Crystal; Space group; Case; Functional; Remark; Formation energy with Fermi level in mid gap [eV]
Ca4PdN2; No. 63; O atom occupying a N lattice site (ON), optimal growth conditions for forming the defect; r²SCAN with HSE06 band edges; further charges may be stable; 0.06
Bi2MgO4; No. 12; O self-interstitial (O_i), optimal growth conditions for forming the defect; r²SCAN with HSE06 band edges; -; 1.76
CaC2O4; No. 53; F atom occupying an O lattice site (FO), Wyckoff position 4h (0, 0.47, 0.18), at the chemical potential limit most favourable to the defect; r²SCAN with HSE06 band edges; -; 2.11
cubic double perovskite Ba2MgWO6; -; K atom occupying a Ba lattice site (KBa), optimal growth conditions for forming the defect; r²SCAN with HSE06 band edges; further charges may be stable; 0.14